Within harmonic transition-state theory on rev-vdW-DF2, the reaction Mo((CH3)3CNH)((CH3)3CN)(NH2)* → Mo((CH3)3CNH2)((CH3)3CN)(NH)* on Mo/N-terminated β-Mo2N(001) (remark: this method missed its lab check on barriers) is found to have a log10 of the backward rate constant in s⁻¹ (300 °C) of 7.8.
SiHOCH(CH3)2* → CH3CH(CH3)O* + SiH* on TiSi2(021) (C49, Si-term., a < c < b) was studied in harmonic transition-state theory on optB88-vdW//rev-vdW-DF2 (remark: the same calculation in rev-vdW-DF2 missed its lab check on barriers), where its log10 of the backward rate constant in s⁻¹ (300 °C, per site at unit coverages) equals 4.5.
Within harmonic transition-state theory on RPBE//rev-vdW-DF2, the elementary step SiH2OH* + * → SiH2* + OH* on Ru(10-15) (remark: the barrier may be far too high, as the path may not begin at the reactant's lowest pose) is found to have a log10 of the backward rate constant in s⁻¹ (300 °C, per site at unit coverages) of 4.7.
Within harmonic transition-state theory on optB88-vdW//rev-vdW-DF2, the reaction of adsorbed MoOCl4 with adsorbed AlH3 to form adsorbed AlH3Cl and MoOCl3 on Mo(110) (remark: the same calculation in rev-vdW-DF2 missed its lab check on barriers; a bond is so stretched that an adsorbate may be little more than its pieces; the barrier may be far too high, as the path may not begin at the reactant's lowest pose; only an estimate, as no saddle converged) is found to have a log10 of the backward rate constant in s⁻¹ (300 °C, per site at unit coverages) of 1.3.
Within harmonic transition-state theory on RPBE//rev-vdW-DF2, dissociation of adsorbed SiH3I into SiH3* and I* on Si-terminated CoSi2(111) is found to have a log10 of the backward rate constant in s⁻¹ (300 °C, per site at unit coverages) of -2.1 and a log10 of the reaction probability per collision from the gas (300 °C) of -11.7.
the reaction Mo(Cp)* + H* → Mo* + CpH* on Si-terminated Mo3Si(110) was studied in harmonic transition-state theory on optB88-vdW//rev-vdW-DF2 (remark: the same calculation in rev-vdW-DF2 missed its lab check on barriers; only an estimate, as no saddle converged), where its log10 of the backward rate constant in s⁻¹ (300 °C, per site at unit coverages) equals 6.6.
Within harmonic transition-state theory on r²SCAN+rVV10//rev-vdW-DF2, H-precovered Rh(111) (7.9 × 10¹⁴ H cm⁻²): H2* → 2 H* (1.01 nm² cell) (remark: the same calculation in rev-vdW-DF2 missed its lab check on clean surfaces' barriers; the slab's lower magnetic state isn't used) is found to have a log10 of the backward rate constant in s⁻¹ (300 °C, per site at unit coverages) of 8.5 and a log10 of the reaction probability per collision from the gas (300 °C, if the layer doesn't block it) of 0.0.
Within harmonic transition-state theory on r²SCAN+rVV10//rev-vdW-DF2, SiClCH2CHCH2(ads) → CH2CHCH2(ads) + SiCl(ads) on mixed-terminated (Ni/Si) NiSi(111) (remark: the same calculation in rev-vdW-DF2 missed its lab check on barriers) is found to have a log10 of the backward rate constant in s⁻¹ (300 °C, per site at unit coverages) of -3.5.